According to r²SCAN, GeP2 (Pa-3) has a bulk modulus B0 of 85 GPa.
At the PET-OMat-S (machine-learned potential) level, TaNb5W4Co2 (I4mm) shows a bulk modulus B0 of 214 GPa.
At the SevenNet-0 (machine-learned potential) level, PbCdSn2Te4 (I4/mmm) shows a bulk modulus B0 of 40 GPa.
According to MACE-MPA-0 (machine-learned potential), La2CdZnAs2O2 (P-4m2) has a bulk modulus B0 of 74 GPa.